First-principles data

Q: What does DFT-PBEsol give for TiTaNbAl5 (space group P4/mmm)?
A: The formation energy is -0.34 eV per atom.